{"compound": "monoclinic Ti₈Nb₃SbO₂₆", "space_group": "P2/m", "method": "r2SCAN", "density [g/cm³]": 4.10, "energy above competing phases [meV/atom]": 43, "cohesive energy [eV/atom]": 6.50}
{"compound": "orthorhombic La₂NpO₆", "space_group": "Fddd", "method": "r2SCAN", "density [g/cm³]": 7.82, "energy above competing phases [meV/atom]": 44, "cohesive energy [eV/atom]": 6.74}
{"compound": "monoclinic VNi₅", "space_group": "P2/m", "method": "r2SCAN", "density [g/cm³]": 8.81, "energy above competing phases [meV/atom]": 103, "cohesive energy [eV/atom]": 4.70, "states at Fermi level [per eV per atom]": 1.29}
{"compound": "orthorhombic PtSiS", "space_group": "Pca2₁", "method": "r2SCAN", "density [g/cm³]": 8.65, "energy above competing phases [meV/atom]": -69, "cohesive energy [eV/atom]": 5.25}
{"compound": "orthorhombic magnesium indium sulfide", "space_group": "Pnma", "method": "r²SCAN+rVV10", "density [g/cm³]": 4.09, "energy above competing phases [meV/atom]": 28, "cohesive energy [eV/atom]": 3.79, "experiment": "MgIn2S4 (spinel, Fd-3m): density 4.132 g/cm³ (X-ray density)"}
{"compound": "cubic Cu₇Ga₈", "space_group": "Pm-3m", "method": "r2SCAN", "density [g/cm³]": 7.95, "cohesive energy [eV/atom]": 3.31, "states at Fermi level [per eV per atom]": 0.276}
{"compound": "monoclinic Cu₂SiS₃", "method": "r2SCAN", "density [g/cm³]": 4.00, "energy above competing phases [meV/atom]": 6, "cohesive energy [eV/atom]": 4.10, "experiment": "density 3.63 g/cm³ (low-temperature)"}
{"compound": "trigonal Hf₆ON₂", "space_group": "P-31m", "method": "r2SCAN", "density [g/cm³]": 13.46, "energy above competing phases [meV/atom]": 44, "cohesive energy [eV/atom]": 7.14, "states at Fermi level [per eV per atom]": 0.65}